When a (1 1 0)-oriented tetragonal Ag2CuAl surface (space group P4mm) (film 4.3 angstroms in thickness) is calculated with HSE06 (remark: doubtful: it includes the strain energy of another functional's geometry), the specific surface energy is 1.06 J m⁻².
When orthorhombic Mg3RhAg (space group Cmcm) is calculated with optB88-vdW, the N(E) within ~0.4 eV of E_F is 0.391 states/eV per atom.
We ran HSE06 on a (0 1 0)-oriented orthorhombic SnZrS3 surface (space group Pnma) (film 7.4 angstroms in thickness) and found that its mean NN distance is 2.433 Å, its geometric slab thickness excluding atomic radii is 7.521 Å and its minimum atomic pair distance r_min is 2.379 Å.
We ran HSE06 on a (1 0 0)-oriented orthorhombic WTiO4 surface (space group P21212) (film 9.3 angstroms in thickness) and found that its CBM depth below vacuum is 5.15 eV.
We ran SCAN on Li12Ta3BiO16 (space group R3m) (remark: doubtful: it includes the strain energy of another functional's geometry) and found that its ΔH_f is -2.48 eV atom⁻¹.
We ran PET-OMAD-S (machine-learned potential) on a Ta-on-Zr substitution in tetragonal Zr2Pd9Ga (space group P4/mmm) (site fraction 1/4) and found that its energy of substitution is 1.27 eV.
We ran r2SCAN on neutral In on the Ti site in trigonal TiV3In2C2 (space group P3m1) (32 atoms per supercell) and found that its average outward breathing displacement of the defect's nearest neighbours is 0.100 Å and its maximum host-atom displacement Δr_max is 0.112 Å.
We ran SevenNet-0 (machine-learned potential) on rhombohedral VMo4 (space group R-3m) and found that its elastic constant C44 is 30.16 GPa, its Hill-averaged Poisson ratio is 0.467, its isotropic aggregate V_P is 5.377 km s⁻¹, its polycrystalline transverse sound velocity is 1.330 km s⁻¹ and its θ_D^el is 181.8 K.
We ran vdW-DF-cx on monoclinic ordered Cd0.5Hg0.5Se (space group Cm) (remark: doubtful: it includes the strain energy of another functional's geometry) and found that its ΔH_f is -0.32 eV atom⁻¹.
We ran RPA@r²SCAN on tetragonal NaCu2N (space group P4/mmm) (remark: doubtful: the cell and its end members may not have kept one structure) and found that its energy relative to the composition-weighted average of Cu3N and Na3N in their Pm-3m forms is -158.3 meV/atom.
We ran SevenNet-l3i5 (machine-learned potential) on monoclinic ordered CuI2Br0.5Cl0.5 (space group Pm) and found that its volume per atom is 33.5 Å³/atom.
We ran r2SCAN on a Cl-on-S substitution (site 3 of 5) in trigonal ordered MoS1.25Se0.5Te0.25 (space group P3m1) (site fraction 1/15) (remark: doubtful: the moment doesn't fit the electron count, so bands are partly filled on this k-mesh) and found that its net spin magnetic moment per cell is 0.680 μ_B and its maximum spin magnetic moment on a single atom is 0.171 μ_B.